With r2SCAN, against HSE06's band edges, we obtain for Li incorporated on the Mg sublattice in alpha-magnesium orthogermanate a deepest defect level measured from the nearest band edge of 1.76 eV and a dopant acceptor level above the VBM of 1.76 eV.
With DFT (r2SCAN), we obtain for CsCO₂N₅ (space group #15) a crystal density of 2.90 g/cc, an energy relative to the most stable decomposition products of 614 meV per atom and an atomization energy per atom of 4.36 eV atom⁻¹.
With r2SCAN+rVV10, we obtain for In₂BiTe₄ (space group #87) a formation energy of -0.3 eV atom⁻¹.
Calculations on Al₄CdAs₄Se (space group #160) with HSE06+D3 yield a magnetic moment per atom of 0.0 μB/atom.
Calculations on HgMg₇Ag₁₆O₃₂ (space group #82) (non-spin-polarized) with DFT (r2SCAN) yield a crystal density of 6.66 g/cc and an atomization energy per atom of 3.42 eV atom⁻¹.
Calculations on a (1 1 -1)-oriented OsW₂Ti₈ surface (space group #12) with DFT (r2SCAN) yield a surface energy of 2.2 J/m².
Calculations on a (1 0 0)-oriented TaHf₅Ge₄ surface (space group #83) with DFT (r2SCAN) yield a surface energy of 2.0 J/m².
Calculations on a Li interstitial defect in hexagonal GST-147 (space group #164) with the study of a defect (r2SCAN+rVV10, against HSE06's band edges) yield an E_form (mid-gap Fermi level, growth conditions favoring the defect) of 0.68 eV and an energy to form the interstitial from its elemental reservoir at a mid-gap Fermi level of -1.01 eV.